Computed values

CaMg5Y4 [P4/mmm], neutral Y-on-Mg antisite (site 2 of 3), 40-atom cell, from the pure elements by hybrid DFT (HSE06) (remark: doubtful: it includes the strain energy of another functional's geometry) → ΔE_f 1.0 eV